Computed values

r2SCAN gives CHf2Tl MAX phase a magnetic moment of 0.00 Bohr magnetons per atom.
r2SCAN predicts that L21 AlNi2Zr has a ρ of 6.95 g/cm³, a signed distance to the hull of all other phases (positive above) of 31 meV per atom, an atomization energy per atom of 5.25 eV atom⁻¹ and an electronic density of states at the Fermi level N(EF) of 0.78 per eV per atom.